Q: What does r2SCAN meta-GGA give for Ba3Pa2As2O5 [I4/mmm]?
A: The principal EFG component Vzz at the As site is 1.22 ×10²¹ V/m², the ηQ(As) is 0.00, the magnitude of the As quadrupole coupling constant is 9.15 MHz and the highest NQR transition frequency for As is 4.57 MHz.